Calculated properties

formula & case & theory & remark & energy relative to AbBcA BcAaB stacking [meV per unit cell] & interlayer spacing between the facing atomic planes [Å] \\
\hline
bilayer of α-In2Se3 (fourfold side up) on α-In2Se3 (fourfold side down) in AbBcA AbCcA stacking & sites labeled bottom to top, uppercase for anions and lowercase for cations & r2SCAN+rVV10 & not checked against measurements & 101.42 & 3.886 \\
a bilayer of α-In2Se3-type Ga2S3 (fourfold side up) on α-In2Se3-type Ga2S3 (fourfold side down) in AbBcA AbCcA stacking & sites lettered from the bottom, anions in capitals & r2SCAN+rVV10 & not checked against measurements & 72.59 & 3.794 \\